{"compound": "Cs₂VOF₅", "space_group": "I4mm, tetragonal", "method": "AM05", "volume [Å³ per atom]": 20.7}
{"compound": "ZnWO4", "space_group": "P21/c", "system": "(010) surface, 11.7 Å film", "method": "WC", "ionization potential [eV]": 7.23}
{"compound": "RbMgIrCl₆", "space_group": "P312, trigonal", "method": "AM05", "calculated widest gap near the Fermi level [eV]": 2.134, "calculated gap between filled and empty levels [eV]": 2.134}
{"compound": "gamma′-TaCo₃", "method": "HSEsol", "density of states within about 0.4 eV of the Fermi level [states/eV per atom]": 0.380}
{"compound": "α-lithium gallate", "space_group": "R3̄m, rhombohedral", "method": "hybrid DFT (HSE06)", "calculated band gap [eV]": 5.83, "experiment": "LiGaO2 (orthorhombic, Pna21): band gap = 5.6 eV"}
{"compound": "SiS2", "space_group": "Pna21", "method": "hybrid DFT (HSE06)", "energy of formation [eV per atom]": -0.68, "experiment": "SiS2 (Ibam): formation enthalpy = -250.6 kJ/mol (298 K)"}
{"compound": "Zr5Sb3Se", "space_group": "P63/mcm", "system": "neutral Zr vacancy (5-fold site), 36-atom cell", "method": "r2SCAN+SOC", "density of states within about 0.4 eV of the Fermi level [states/eV per atom]": 0.565}
{"compound": "MnCo4Al5", "space_group": "P4/mmm", "method": "DFT (r2SCAN)", "remark": "doubtful", "density of states within about 0.2 eV of the Fermi level [states/eV per atom]": 0.337, "spin polarisation near the Fermi level [%]": 5.82, "largest spin moment on one atom [μB]": 2.811}
{"compound": "SbP₅", "space_group": "Cm, monoclinic", "system": "point defect As_P (site 2 of 5), 1 out of 30", "method": "rVV10", "calculated gap between filled and empty levels [eV]": 0.000}
{"compound": "CrPd₃Au₂", "space_group": "P2/m, monoclinic", "system": "substitutional vanadium impurity at the Cr site, 1 out of 4", "method": "DFT (r2SCAN)", "density of states within about 0.4 eV of the Fermi level [states/eV per atom]": 0.751, "spin polarisation near the Fermi level [%]": -1.65, "net spin moment of the cell [μB]": 1.977, "largest spin moment on one atom [μB]": 3.633}
{"compound": "CeMo₂CSi₂", "space_group": "P4/mmm, tetragonal", "system": "point defect Al_Si, 1 out of 8", "method": "r2SCAN+D3(BJ)-ATM", "density of states within about 0.4 eV of the Fermi level [states/eV per atom]": 1.128}
{"compound": "ordered HfTa₁.₅Nb₀.₅WSi₂", "space_group": "Pm, monoclinic", "method": "DFT (r2SCAN)", "mean distance from Ta to its 15 nearest neighbours [Å]": 3.025, "mean distance from Nb to its 15 nearest neighbours [Å]": 3.026}
{"compound": "Ta5NbW3Ru3", "space_group": "Pm", "system": "neutral Ta-on-Ru antisite (site 3 of 3), 24-atom cell, from the pure elements", "method": "DFT (PBEsol)", "defect formation energy [eV]": 0.77}
{"compound": "CaIr₂B₂", "system": "film with its surfaces parallel to the (010) planes, with a thickness of about 9 Å", "method": "BLYP", "density of states within about 0.2 eV of the Fermi level [states/eV per atom]": 0.408}
{"compound": "Nb₃Cr", "space_group": "Fm3̄m, cubic", "system": "(110) facet, 4.5 Å thin film", "method": "DFT (LDA)", "work function [eV]": 4.59}
{"compound": "V₅Pd", "space_group": "C2/m, monoclinic", "system": "point defect Pt_Pd, 1 out of 4", "method": "hybrid DFT (HSE06)", "density of states within about 0.4 eV of the Fermi level [states/eV per atom]": 0.645}